Simulation summary

ωB97M-V//ωB97X-D3(BJ) predicts that the gas-phase reaction Hf(CH3O)(MeCp)2(CH3) + cyclo[OSiH2OSiH2OSiH2] → Hf(OSiH2OSiH2OSiH2OCH3)(MeCp)2(CH3) (second reactant: a molecular model of a siloxane ring of three Si; surface modeled: silica) has an Eckart transmission coefficient for the highest-energy transition state at 100 °C of 1, an Eckart transmission coefficient for the highest-energy transition state at 200 °C of 1, an Eckart transmission coefficient for the highest-energy transition state at 300 °C of 1 and an Eckart transmission coefficient for the highest-energy transition state at 400 °C of 1. r²SCAN predicts that nitrogen impurity at the CSL Σ5 (210)[001] symmetric tilt boundary in fcc silver (A = 0.75 nm² per solute) (remark: this method missed its lab check) has a segregation energy at the most stable site, relative to an interstitial site in bulk Ag (negative = favorable segregation) of -0.42 eV. r2SCAN+rVV10//rev-vdW-DF2 predicts that the reaction Ru(PhEt)(chd)* + O* → Ru(chd)* + cyclo[C(CH2CH3)CH(O)CHCHCHCH]* on Ru(10-15) precovered with 5.9 O per nm² (1.69 nm² cell, PhEt: ethylbenzene, chd: 1,3-cyclohexadiene) (remark: the same calculation in rev-vdW-DF2 missed its lab check on clean surfaces' barriers; a bond is so stretched that an adsorbate may be little more than its pieces; the layer rearranges into a higher form than its reference, and a lower one may exist; the search may have missed a lower arrangement of the layer; the barrier may be too low, as DFT didn't follow the whole path; only an estimate, as no saddle converged) has a transition-state energy relative to the separately adsorbed reactants of 1.46 eV. DD-RSH-CAM gives Pt on Ge's site in zinc-blende GeSi in F-43m (remark: unreliable, as a larger cell changes the relaxation energy greatly) a reorganization energy for hole capture by the q = -1 defect of 0.17 eV.